ordered In0.75Ga0.25S in Pm, neutral sulfur monovacancy (V(S)) (site 4 of 4), 32-atom cell, μi = μi(pure element) by DFT (LDA) (remark: doubtful: it includes the strain energy of another functional's geometry) => formation energy 2.68 eV
ordered GaP0.625As0.375 in R3m, neutral arsenic on the gallium site (As(Ga)) (site 2 of 8), 48-atom cell, μi = μi(pure element) by SevenNet-0 (machine-learned potential) => formation energy 1.25 eV
Sc2BiSbO8 in Cmmm, (100) slab, thickness t = 10.0 Å by HISS (remark: doubtful: the run may have ended in a false, metastable or unconverged electronic or spin state) => electron work function 8.24 eV
La2Ni4AuSb3 in P-4m2, substitutional mercury on the gold site (Hg(Au)), 1 of 4 replaced by WC => electronic density of states near the Fermi level (within about 0.4 eV) 0.593 states/eV per atom
HfSiC2 in P3m1, neutral hafnium monovacancy (V(Hf)) (site 2 of 4), 48-atom cell, μi = μi(pure element) by r²SCAN+SOC (remark: doubtful: it includes the strain energy of another functional's geometry) => formation energy 8.82 eV
RhSbO4 in P2_1/c, (010) slab, thickness t = 9.2 Å by DFT-PBEsol => IP 6.25 eV
Sr6ZnIn in C2/m, substitutional potassium on the strontium site (K(Sr)) (12-fold site), 1 of 24 replaced by BEEF-vdW (remark: doubtful: it includes the strain energy of another functional's geometry) => substitution energy E_sub 0.41 eV
Mg2GeO4 in Pbam, (110) slab, thickness t = 8.9 Å by DFT-HSE06 => calculated lowest direct bandgap 3.117 eV; vs experiment: Mg2GeO4 (spinel, Fd-3m): optical gap 5.1 eV (film, spectroscopic ellipsometry)